First-principles data

Task: estimate the HSE06 result for a complex of a substitutional lanthanum impurity at the hafnium site and a substitutional tungsten impurity at the hafnium site (La_Hf–W_Hf) in monoclinic hafnium oxide (charge -2, spin 3/2, about C1 symmetry, nucleus: La with 7 O at 2.24 to 2.48 Å, part of the defect, 3.83 Å from the atom with the most spin).
Answer: N↑ − N↓ in the atom's Voronoi cell 0.010 electrons, integrated p spin density inside the atomic PAW sphere 0.001 electrons, d-orbital spin population in the atom's PAW sphere 0.006 electrons and f component of the site's PAW-sphere spin magnetisation 0.003 electrons

Task: estimate the DD-PBE0 on HSE06 geometries result for a complex of a substitutional magnesium impurity at the silicon site and a substitutional magnesium impurity at the silicon site (Mg_Si–Mg_Si) in 4H-silicon carbide (4H polytype, charge +1, spin 5/2, on the hexagonal site of Si and the quasi-cubic site of Si, about Cs symmetry, nucleus: Si with 4 C at 1.84 to 1.88 Å, 3.89 Å from the atom with the most spin, mean of 2 alike).
Answer: N↑ − N↓ in the atom's Voronoi cell 0.011 electrons

Q: What does PBEsol on HSE06 geometries give for Zn on La's site in hexagonal La2O3 [P-3m1] (charge -2, spin 1/2, about Cs symmetry, nucleus: La with 7 O at 2.38 to 2.82 Å, 3.73 Å from the atom with the most spin, mean of 3 alike) (remark: this charge is never the stable one)?
A: The N↑ − N↓ in the atom's Voronoi cell is 0.038 electrons.

Q: What does PBEsol on HSE06 geometries give for beryllium at a substitutional site (Be_Si) in diamond cubic silicon (charge -1, spin 1/2, about Cs symmetry, nucleus: Si with 4 Si at 2.36 to 2.37 Å, 3.91 Å from the atom with the most spin, mean of 2 alike) (remark: probably depends on the cell's size)?
A: The N↑ − N↓ in the atom's Voronoi cell is 0.021 electrons.

Q: What does DD-PBE0 on HSE06 geometries give for a substitutional nickel impurity at the zirconium site (Ni_Zr) in baddeleyite (zirconia) (charge -1, spin 1/2, about C1 symmetry, nucleus: Zr with 7 O at 2.05 to 2.30 Å, 3.8 Å from the atom with the most spin)?
A: The N↑ − N↓ in the atom's Voronoi cell is -0.001 electrons.

Task: estimate the HSE06 result for Ga on Hf's site next to W on Hf's site in HfZrO4 [Pc] (polar orthorhombic phase, Hf and Zr in alternate (001) planes, charge -2, spin 3/2, about C1 symmetry, nucleus: Hf with 7 O at 2.04 to 2.26 Å, 3.43 Å from the atom with the most spin).
Answer: N↑ − N↓ in the atom's Voronoi cell 0.007 electrons and d-orbital spin population in the atom's PAW sphere 0.005 electrons

Q: What does PBEsol on HSE06 geometries give for a substitutional nickel impurity at the yttrium site (Ni_Y) in cubic yttrium oxide (charge 0, spin 1/2, on the Y site with 6 O at a mean 2.28 Å, about Ci symmetry, nucleus: Ni with 4 O at 2.00 Å, part of the defect and with the most spin)?
A: The N↑ − N↓ in the atom's Voronoi cell is 0.784 electrons.

Task: estimate the r2SCAN on HSE06 geometries result for a complex of indium at a substitutional site and a germanium vacancy (In_Ge–V_Ge) in diamond-cubic germanium [Fd-3m] (at the measured lattice, charge -2, spin 1/2, about C2h symmetry, nucleus: Ge with 3 Ge at 2.45 to 2.50 Å and 1 In at 2.86 Å, with the most spin, mean of 4 alike) (remark: probably depends on the cell's size; sensitive to the k-mesh).
Answer: N↑ − N↓ in the atom's Voronoi cell 0.092 electrons